First-principles data

crystal, space group, method, calculated band gap [eV]
Na2VSiO7C, P21/m, HSE06, 2.89
Ta2LaLi2O7, I4/mmm, r2SCAN, 0.00
CaGd2O4, Fd-3m, HSE06, 5.36
Al41V4, F-43m, r2SCAN, 0.00
KNa2VF6, P21/c, HSE06, 3.67
RhMo2Nb3, P4/mmm, r2SCAN, 0.00
TiMnTlTe3, P21/m, r2SCAN+rVV10, 0.44
SrYb2SbBr3, P4/mmm, HSE06, 1.72